First-principles data

Calculations on LaFeO$_{3}$ in Pm-3m (on the lattice of SrFeO3) with MS2 yield a magnetic moment per atom of 0.20 μ_B/atom. Measurements on unstrained LaFeO3 (orthorhombic perovskite, Pnma) find a saturation moment per atom of 0.0088 μB (single crystal, in a saturating field, weak ferromagnetic moment of canted antiferromagnet, bulk).
With PBEsol, we obtain for MgCu6O7 in C2/m a magnetic moment per atom of 0.08 μ_B/atom.
Calculations on Zr$_{2}$VRu$_{3}$Si$_{3}$ in Amm2 (-1% biaxial strain in the (001) plane) with PBEsol yield a magnetic moment per atom of 0.12 μ_B/atom.
With PBEsol, we obtain for SrFe$_{2}$P$_{4}$O$_{14}$ in P-1 (-3% biaxial strain in the (001) plane) (remark: not the ground state) a magnetic moment per atom of 0.48 μ_B/atom.
With r2SCAN, we obtain for Li$_{6}$CoCl$_{8}$ in Fm-3m (-0.8% biaxial strain in the (111) plane) a magnetic moment per atom of 0.20 μ_B/atom.
Calculations on FePt2Ni in P4/mmm (at 1.5 GPa) with r2SCAN yield a magnetic moment per atom of 1.29 μ_B/atom.
Calculations on Sr$_{2}$TiRuO$_{6}$ in I4/m with LDA yield a magnetic moment per atom of 0.18 μ_B/atom.
With r2SCAN, we obtain for Co$_{2}$CuAl$_{3}$ in C2/m a magnetic moment per atom of 0.36 μ_B/atom.
With PBEsol, we obtain for La2ScRuO6 in P4/mmm (at 1.5 GPa) a magnetic moment per atom of 0.07 μ_B/atom.
With PBE, we obtain for YVB3C in Pbam a magnetic moment per atom of 0.00 μ_B/atom.
Calculations on PrLiOS in P4/nmm with PBE yield a magnetic moment per atom of 0.50 μ_B/atom.
With PBE, we obtain for Co$_{6}$Hg$_{3}$Al$_{2}$ in P6$_{3}$/mcm a magnetic moment per atom of 0.86 μ_B/atom.
Calculations on La$_{4}$Fe$_{3}$O$_{10}$ in I4/mmm with r2SCAN (remark: doubtful) yield a magnetic moment per atom of 0.65 μ_B/atom.
With PBE, we obtain for Sc3Mn2Si3 in Cmcm a magnetic moment per atom of 0.46 μ_B/atom.
Calculations on BiFeO$_{3}$ in R3c with PBE (remark: not the ground state) yield a magnetic moment per atom of 0.80 μ_B/atom. In the lab, BiFeO3 (perovskite) shows a saturation moment per atom of 0.01 μB (in a saturating field, 5 K, weak ferromagnetism of canted antiferromagnet, epitaxial film, SQUID magnetometry).
With RPBE, we obtain for Co in Fm-3m a magnetic moment per atom of 1.72 μ_B/atom. Experiment gives it a saturation moment per atom of 1.7 μB (fcc, bulk phase value).
Calculations on Mn$_{2}$SSe in P-6m2 (+2% uniaxial strain along [1-100]) with PBE yield a magnetic moment per atom of 0.00 μ_B/atom.
Calculations on Rb2NiO2 in I4/mmm with LAK yield a magnetic moment per atom of 0.41 μ_B/atom.
With revPBE, we obtain for TiV$_{3}$O$_{8}$ in P2/m (-1.5% biaxial strain in the (001) plane) a magnetic moment per atom of 0.25 μ_B/atom.
With PBE+D3(BJ), we obtain for VMoS$_{4}$ in P-6m2 a magnetic moment per atom of 0.13 μ_B/atom.
Calculations on FeCo$_{2}$NiB$_{2}$ in Cm with PBE yield a magnetic moment per atom of 0.63 μ_B/atom.
Calculations on Fe$_{4}$Co$_{3}$Ni in I4/mmm (-2.4% biaxial strain in the (100) plane) with PBE yield a magnetic moment per atom of 2.10 μ_B/atom.
Calculations on B2 TiAu in Pm-3m with PBE yield a magnetic moment per atom of 0.50 μ_B/atom.
With RPBE, we obtain for CoCuAl$_{2}$ in P4/mmm a magnetic moment per atom of 0.12 μ_B/atom.
Calculations on L10 PdMn in P4/mmm with LDA (remark: not the ground state) yield a magnetic moment per atom of 2.20 μ_B/atom.
With PBE+U, we obtain for La2MnVO6 in P21/c a magnetic moment per atom of 0.60 μ_B/atom.
Calculations on Pb$_{2}$FeTaO$_{6}$ in Pmm2 (+2% biaxial strain in the (010) plane) with rSCAN (remark: not the ground state) yield a magnetic moment per atom of 0.50 μ_B/atom.
With r2SCAN, we obtain for NiAs-type MnSb in P6$_{3}$/mmc a magnetic moment per atom of 1.76 μ_B/atom. Measurements on it find a saturation moment per atom of 1.76 μB (extrapolated to 0 K).
With PBE, we obtain for Sc$_{2}$MnO$_{3}$S in P-6m2 a magnetic moment per atom of 0.68 μ_B/atom.
With PBE, we obtain for TiVO4 in Cm (+2.4% biaxial strain in the (010) plane) a magnetic moment per atom of 0.17 μ_B/atom.
Calculations on full-Heusler TiCo$_{2}$Sn (at 4.5 GPa) with PBEsol yield a magnetic moment per atom of 0.50 μ_B/atom. When TiCo2Sn (full Heusler, Fm-3m) at ambient pressure is measured, the saturation moment per atom is 0.49 μB.
With LDA, we obtain for Sr$_{2}$ZrRuO$_{6}$ in I4/m (+1% uniaxial strain along [100]) a magnetic moment per atom of 0.20 μ_B/atom.